First-principles data

* Pca2₁ ZrO2 with 3.12% Sr on cation sites, compensated by vacancies on 1.56% of O sites, (111) film at -3% biaxial strain, one quasi-random Zr31SrO63 cell, lowest unconstrained path found for polarization reversal in 32 formula units: DFT-PBEsol (remark: not checked against measurements; the path passes a structure below both polar states) polarization switching barrier 18.0 meV per formula unit
* polar orthorhombic (Pca21) ZrO2 with Al on 12.5% of the cation sites, Ti on 6.25% of the cation sites and compensating vacancies on 3.12% of the O sites, stress-free, one quasi-random Zr26Al4Ti2O62 cell, uniform polarization reversal with the polar and spacer layers swapping roles: HSE06 on r2SCAN+rVV10 geometries (remark: not checked against measurements) polarization switching barrier 23.8 meV per formula unit
* Pca2_1 HfO2:(Gd,Sc) with 3.12% Gd and 3.12% Sc on the cation sublattice and 1.56% charge-compensating V_O on the O sublattice, stress-free, one quasi-random Hf30GdScO63 cell, uniform polarization reversal with the polar and spacer layers swapping roles: DFT (r2SCAN) (remark: not checked against measurements; another path to the same state is lower) polarization switching barrier 72.3 meV per formula unit
* polar orthorhombic (Pca21) ZrO2 with Lu on 12.5% of the cation sites and Nb on 12.5% of the cation sites, stress-free, one quasi-random Zr24Lu4Nb4O64 cell, uniform polarization reversal through the tetragonal structure: HSE06 on r2SCAN+rVV10 geometries (remark: not checked against measurements) polarization switching barrier 28.4 meV per formula unit
* Pca2₁ HfO2 with 6.25% Er on cation sites, compensated by vacancies on 1.56% of O sites, stress-free, one quasi-random Hf30Er2O63 cell, uniform polarization reversal with the polar and spacer layers swapping roles: r2SCAN+rVV10 (remark: not checked against measurements; another path to the same state is lower) polarization switching barrier 97.9 meV per formula unit
* polar o-phase of HfO2 (Pca2₁), (111) film at +2% biaxial strain, uniform polarization reversal with oxygen crossing the cation planes, through Pbcm: DFT (LDA) (remark: not checked against measurements) polarization switching barrier 185.2 meV per formula unit, spontaneous polarization P_s (half the switched charge along c) 70.2 μC/cm²
* ZrO2 in the polar orthorhombic Pca2_1 structure with Nb replacing 12.5% of the cations and 3.12% of the cation sites left empty for charge compensation, stress-free, one quasi-random Zr27Nb4O64 cell, lowest unconstrained path found for polarization reversal in 32 formula units: r2SCAN+rVV10 (remark: not checked against measurements) polarization switching barrier 30.0 meV per formula unit
* Pca2₁ Hf0.5Zr0.5O2 with 9.38% Ca on cation sites, compensated by vacancies on 4.69% of O sites, stress-free, one quasi-random Zr15Hf14Ca3O61 cell, uniform polarization reversal with oxygen crossing the cation planes, through Pbcm: DFT-PBEsol (remark: not checked against measurements; a more distorted form of the stress-free polar phase is lower) polarization switching barrier 125.4 meV per formula unit, end-point energy difference of the switching path (final minus initial) at fixed dopant arrangement -10.4 meV per formula unit, spontaneous polarization P_s (half the switched charge along c) 72.7 μC/cm²